crystal & space group & case & method & electron affinity (EA) [eV] & measured \\
\hline
α-SnO & P4/nmm & sheet, 1 layer & rev-vdW-DF2 & 2.6 & SnO (P4/nmm): electron affinity 3.8 eV (printed film about 4 nm thick, UPS) \\
diamond cubic Si & Fd-3m & (001) surface, 10.9 Å film, hydrogen-capped & HSE06@PBE & 3.5 & - \\
rutile GeO2 & P42/mnm & (100) surface, 8.8 Å film & RPBE & 5.8 & - \\
rhombohedral ordered Ga0.5Al0.5P(11-20) surface & R3m, #160 & 11.6-Å-thick slab & PW91 & 4.4 & - \\